ScPd2InGa2 (space group P-3m1) by PET-OMat-S (machine-learned potential) -> elastic constant C44 10.70 GPa, Poisson's ratio ν_H in the Hill approximation 0.386, longitudinal sound velocity v_l (polycrystalline) 3.864 km s⁻¹, shear sound speed (polycrystalline) 1.666 km s⁻¹, elastic-constant Debye temperature T_D 214.4 K
AgHfSc2 (space group No. 123) by MACE-MPA-0 (machine-learned potential) -> elastic constant C44 50.24 GPa, Poisson's ratio ν_H in the Hill approximation 0.284, longitudinal sound velocity v_l (polycrystalline) 4.130 km s⁻¹, shear sound speed (polycrystalline) 2.267 km s⁻¹, elastic-constant Debye temperature T_D 269.9 K
IrPtCu2Al4 (space group P3m1) by PET-OMat-S (machine-learned potential) -> elastic constant C44 50.40 GPa, Poisson's ratio ν_H in the Hill approximation 0.350, longitudinal sound velocity v_l (polycrystalline) 4.918 km s⁻¹, shear sound speed (polycrystalline) 2.365 km s⁻¹, elastic-constant Debye temperature T_D 321.9 K
RuPt2Zn (space group I-4m2) by PET-OMat-S (machine-learned potential) -> elastic constant C44 116.1 GPa, Poisson's ratio ν_H in the Hill approximation 0.331, longitudinal sound velocity v_l (polycrystalline) 4.579 km s⁻¹, shear sound speed (polycrystalline) 2.303 km s⁻¹, elastic-constant Debye temperature T_D 313.9 K